Calculated properties

Formula, Case, Functional, Remark, Desorption energy of the etching product [eV]
β-phase ZrF₄(100), "reaction Zr(NMe2)2* + 2 F* → Zr vacancy + ZrF2(NMe2)2(g) at a top Zr atom (originally bonded to 6 F), surface area of 1.54 nm² per cell", RPBE//r2SCAN+rVV10, not checked against measurements; a state may be metastable, 0.14
(011̄2) GaF₃ at the fivefold site, "reaction Ga(CH3)3* → Ga vacancy + Ga(CH3)3(g) at a top Ga atom (originally bonded to 5 F), surface area of 2.01 nm² per cell", HSE06-D3(BJ)//r2SCAN+rVV10, not checked against measurements; a state may be metastable, 1.84
bare wz-ZnO(101̄0), "reaction ZnCl2(NH3)* + 2 H* (on O) → Zn vacancy holding 2 H + ZnCl2(NH3)(g) at a top Zn atom (originally bonded to 3 O), surface area of 1.34 nm² per cell", ωB97M-V//r2SCAN+rVV10, not checked against measurements; a state may be metastable, 3.25
a-HfO₂ with 6.7 F/nm², "reaction Hf(NMe2)3* + F* → Hf vacancy + HfF(NMe2)3(g) at a top Hf atom (originally bonded to 5 F and 1 O), surface area of 1.19 nm² per cell", HSE06-D3(BJ)//r2SCAN+rVV10, "not checked against measurements; one patch of a glass that a learned potential made; the surface is metastable, as it has a lower form", 4.77
HfF₄ in the amorphous phase, "reaction Hf(acac)2* + 2 F* → Hf vacancy + HfF2(acac)2(g) at a top Hf atom (originally bonded to 6 F), surface area of 1.39 nm² per cell", r2SCAN+rVV10, not checked against measurements; a state may be metastable; one site of one small amorphous model, 3.63
"In₂O₃(111) (bixbyite, Ia-3, fluorinated surface, 3.4 F/nm²)", "reaction In(hfac)3* → In vacancy + In(hfac)3(g) at a top In atom (originally bonded to 3 O and 3 F), surface area of 1.78 nm² per cell", HSE06-D3(BJ)//r2SCAN+rVV10, not checked against measurements; a state may be metastable, 2.95
α-Al₂O₃(0001) slab with a fluorinated surface holding 15.3 F per nm², "reaction AlI3* → Al vacancy + AlI3(g) at a top Al atom (originally bonded to 3 O and 3 F), surface area of 1.37 nm² per cell", r2SCAN+rVV10, not checked against measurements, 0.91
"Y₂O₃(111) (bixbyite, Ia-3, fluorinated surface, 3.1 F/nm²)", "reaction Y* + 3 F* → Y vacancy + YF3(g) at a top Y atom (originally bonded to 3 O and 3 F), surface area of 1.94 nm² per cell", ωB97M-V//r2SCAN+rVV10, not checked against measurements, 9.01
ZnF₂(110) slab, "reaction Zn(Me2amd)2* → Zn vacancy + Zn(Me2amd)2(g) (Me2amd = N,N'-dimethylacetamidinate) at a top Zn atom (originally bonded to 5 F), surface area of 1.65 nm² per cell", r2SCAN+rVV10, not checked against measurements; a state may be metastable, 4.08
β-phase ZrF₄(1̄11), "reaction ZrBr3* + F* → Zr vacancy + ZrFBr3(g) at a top Zr atom (originally bonded to 6 F), surface area of 1.80 nm² per cell", ωB97M-V//r2SCAN+rVV10, not checked against measurements; a state may be metastable, 1.98
amorphous AlF3, "reaction AlBr3* → Al vacancy + AlBr3(g) at a top Al atom (originally bonded to 5 F), 1.39 nm² cell", ωB97M-V//r2SCAN+rVV10, not checked against measurements; a state may be metastable; one site of one small amorphous model, 2.95
CuCl2(001), "reaction Cu(py)2* + 2 Cl* → Cu vacancy + CuCl2(py)2(g) (py = pyridine) at a top Cu atom (originally bonded to 4 Cl), 1.67 nm² cell", rev-vdW-DF2//r2SCAN+rVV10, not checked against measurements; a lower magnetic state may exist; a state may be metastable; its electronic state is in doubt, 1.92
CuCl(110) slab, "reaction Cu(NH2)* → Cu vacancy + Cu(NH2)(g) at a top Cu atom (originally bonded to 3 Cl), surface area of 1.60 nm² per cell", ωB97M-V//r2SCAN+rVV10, "not checked against measurements; the whole slab distorted, so it may not be the real surface", 3.64
LaF3(0001), "reaction La(Me2amd)* + 2 F* → La vacancy + LaF2(Me2amd)(g) (Me2amd = N,N'-dimethylacetamidinate) at a top La atom (originally bonded to 9 F), 1.33 nm² cell", ωB97M-V//r2SCAN+rVV10, not checked against measurements, 6.00
NiCl₂(101̄4) surface with one added formula unit of NiCl₂, "reaction Ni(hfac)2* → Ni(hfac)2(g) at the added Ni atom (originally bonded to 4 Cl), surface area of 1.44 nm² per cell", HSE06-D3(BJ)//r2SCAN+rVV10, not checked against measurements; a structure isn't fully relaxed; another spin state is close in energy; crowded by its periodic images, 1.56
clean (100) surface of CoO, "reaction Co(hfac)2* + 2 H* (on O) → Co vacancy holding 2 H + Co(hfac)2(g) at a top Co atom (originally bonded to 5 O), surface area of 1.42 nm² per cell", r2SCAN+rVV10, not checked against measurements; a structure isn't fully relaxed; another spin state is close in energy; crowded by its periodic images, 3.28
CoCl2(10-14), "reaction Co(py)2* + 2 Cl* → Co vacancy + CoCl2(py)2(g) (py = pyridine) at a top Co atom (originally bonded to 5 Cl), 1.49 nm² cell", HSE06-D3(BJ)//r2SCAN+rVV10, not checked against measurements, 2.05
MgCl₂(101̄4) slab, "reaction Mg(THF)* + 2 Cl* → Mg vacancy + MgCl2(THF)(g) at a top Mg atom (originally bonded to 5 Cl), surface area of 1.56 nm² per cell", rev-vdW-DF2//r2SCAN+rVV10, not checked against measurements, 2.91
m-ZrO₂(1̄11) fluorinated to 18.0 F per nm², "reaction Zr(hfac)4* → Zr vacancy + Zr(hfac)4(g) at a top Zr atom (originally bonded to already come out onto the surface, 6.4 Å from its site, and has 6 F), on a reconstructed surface, cell area 1.33 nm²", rev-vdW-DF2//r2SCAN+rVV10, "not checked against measurements; crowded by its periodic images; the surface has many rebuilt forms, and lower ones may exist; the surface is metastable, as it has a lower form", 1.44
LaCl₃(101̄0) slab, "reaction La(acac)* + 2 Cl* → La vacancy + LaCl2(acac)(g) at a top La atom (originally bonded to 8 Cl), surface area of 1.96 nm² per cell", RPBE//r2SCAN+rVV10, not checked against measurements, 1.47
YF₃(010) slab, "reaction Y(Me2amd)2* + F* → Y vacancy + YF(Me2amd)2(g) (Me2amd = N,N'-dimethylacetamidinate) at a top Y atom (originally bonded to 8 F), surface area of 1.66 nm² per cell", ωB97M-V//r2SCAN+rVV10, not checked against measurements; a state may be metastable, 5.71
Ru(0001) with an adatom, "reaction Ru(HCOO)3* → Ru(HCOO)3(g) at the added Ru atom (originally bonded to 3 Ru), surface area of 1.57 nm² per cell", rev-vdW-DF2//r2SCAN+rVV10, not checked against measurements; a state may be metastable; its electronic state is in doubt, 3.96
MgF2(110), "reaction Mg(hfac)2* → Mg vacancy + Mg(hfac)2(g) at a top Mg atom (originally bonded to 5 F), 1.58 nm² cell", RPBE//r2SCAN+rVV10, not checked against measurements; a state may be metastable, 0.32
hexacoordinate site on the (100) face of ScF₃, "reaction Sc(acac)* + 2 F* → Sc vacancy + ScF2(acac)(g) at a top Sc atom (originally bonded to 6 F), surface area of 1.62 nm² per cell", HSE06-D3(BJ)//r2SCAN+rVV10, not checked against measurements; includes a rearrangement of the surface; the vacancy's form may be peculiar to r2SCAN+rVV10, 5.07